Simulation summary

PBEsol predicts that NbZrO₄ (space group P-4m2, No. 115) has a density of 6.473 g/cm3, an a of 3.550 angstrom and a cell length c of 5.051 angstrom.
PBE gives GaAlAsSb (space group R3m, No. 160) a density of 4.557 g/cm3, a ⟨dNN⟩ of 2.543 angstrom, an a of 4.224 angstrom, a cell length c of 20.76 angstrom and an avg. NN distance at the As site (4 neighbors) of 2.537 angstrom.
r2SCAN predicts that NbTaSi₂ (space group P4/mmm, No. 123) has a density of 8.103 g/cm3, a ⟨dNN⟩ of 2.566 angstrom, an a of 3.628 angstrom, a cell length c of 5.137 angstrom and an avg. NN distance at the Nb site (6 neighbors) of 2.567 angstrom.
PBE predicts that MgZnS₂ (space group P3m1, No. 156) has a density of 2.951 g/cm3, a ⟨dNN⟩ of 2.386 angstrom, an a of 3.943 angstrom, a cell length c of 6.427 angstrom and an avg. NN distance at the Mg site (4 neighbors) of 2.438 angstrom.
PBE gives GaScO₃ (space group C2/m, No. 12) a density of 4.433 g/cm3, a ⟨dNN⟩ of 1.909 angstrom, an a of 12.98 angstrom, a unit-cell parameter b of 3.198 angstrom, a cell length c of 6.013 angstrom and an interaxial angle β in the conventional cell of 102.4 degrees.
PBE predicts that NaIn (space group Fd-3m) has a density of 4.458 g/cm3, a ⟨dNN⟩ of 3.218 angstrom, an a of 7.433 angstrom and a minimum distance from In to any other atom of 3.218 angstrom. When NaIn (Fd-3m) is measured, the density is 4.7 g/cm³ (B32) and a = 7.312 Å (NaTl type (B32)).
LDA predicts that AgBiO2 (space group P21/m) has a density of 8.656 g/cm3, a ⟨dNN⟩ of 2.056 angstrom, an a of 6.438 angstrom, a unit-cell parameter b of 3.523 angstrom, a cell length c of 6.563 angstrom and an interaxial angle β in the conventional cell of 116.0 degrees.
r2SCAN predicts that CdZnO₂ (space group P3m1, No. 156) has a density of 6.197 g/cm3, a ⟨dNN⟩ of 2.021 angstrom, an a of 3.390 angstrom, a cell length c of 5.648 angstrom and a minimum distance from Cd to any other atom of 2.165 angstrom.